First-principles data

| formula | space group | system | method | remark | result |
|---|---|---|---|---|---|
| AuAlS2 | C2/c | +1.5% biaxial strain in the (001) plane | evGW0@PBEsol | - | theoretical Eg^dir 1.889 eV |
| Ba3SrN4Br2 | P1 | - | HSE06 hybrid DFT | - | theoretical electronic band gap 0.00 eV |
| Ag2SnCl6 | R-3 | - | GGA-PBEsol | doubtful: two programs disagree under PBEsol | hole eff. mass (directional harmonic avg.) 2.596 m_e |
| K2ZrCl2I4 | C2/m | - | HSE06 hybrid DFT | without LO-TO splitting | highest phonon wavenumber at q = 0 (without LO–TO splitting) 313 cm^-1 |
| Ge2Si | P-3m1 | (0001) in-plane biaxial strain of -1.5% | Tersoff (force field) | - | energy relative to the unstrained structure 6.098 meV atom⁻¹; average in-plane stress (tensile positive) -3.062 GPa |
| ScGaAl2N4 | Cmmm | - | r2SCAN meta-GGA | - | cell length a 5.957 Å; unit-cell edge length b 8.424 Å; unit cell dimension c 3.002 Å; mass density 4.953 g cm⁻³; ⟨dNN⟩ 2.088 Å; smallest first-neighbour distance of aluminum 2.107 Å |
| Y2CoNiIn4 | Amm2 | - | PET-OMat-S (machine-learned potential) | - | shear sound speed (polycrystalline) 2.057 km s⁻¹; Debye temperature ΘD from the average sound velocity 248.7 K |
| K2SiGeH6 | Pm | - | r2SCANh+SOC | - | theoretical electronic band gap 2.96 eV |